RbCoF3 in #63; r2SCAN+U shifted to the HSE06 gap; lowest photon energy with direct absorption coefficient α_dir ≥ 1 μm⁻¹: 6.03 eV; theoretical optical absorption onset relative to Eg: 1.06 eV; lowest photon energy with direct absorption coefficient α_dir ≥ 10 μm⁻¹: 7.04 eV; α_dir(589 nm): 0.00 per μm; maximum theoretical PV efficiency for a 0.5-micrometer-thick absorber (direct absorption only): 0.0 %
CoAlF5 in Immm; r2SCAN+U shifted to the HSE06 gap; lowest photon energy with direct absorption coefficient α_dir ≥ 1 μm⁻¹: 6.94 eV; theoretical optical absorption onset relative to Eg: 1.75 eV; lowest photon energy with direct absorption coefficient α_dir ≥ 10 μm⁻¹: 7.38 eV; α_dir(589 nm): 0.00 per μm; maximum theoretical PV efficiency for a 0.5-micrometer-thick absorber (direct absorption only): 0.0 %
C8H10FeO4 in P-1; r2SCAN+rVV10 shifted to the HSE06 gap; lowest photon energy with direct absorption coefficient α_dir ≥ 1 μm⁻¹: 3.02 eV; lowest photon energy with direct absorption coefficient α_dir ≥ 10 μm⁻¹: 3.02 eV; α_dir(589 nm): 0.00 per μm; maximum theoretical PV efficiency for a 0.5-micrometer-thick absorber (direct absorption only): 1.8 %
Li2FeBr4 in #65; r2SCAN+U shifted to the HSE06 gap; lowest photon energy with direct absorption coefficient α_dir ≥ 1 μm⁻¹: 3.92 eV; theoretical optical absorption onset relative to Eg: 0.05 eV; lowest photon energy with direct absorption coefficient α_dir ≥ 10 μm⁻¹: 4.78 eV; maximum theoretical PV efficiency for a 0.5-micrometer-thick absorber (direct absorption only): 0.1 %